DFT results

DFT-r2SCAN predicts that a CaPb₃/Si(100) Schottky junction has an interface energy of 0.68 J/m².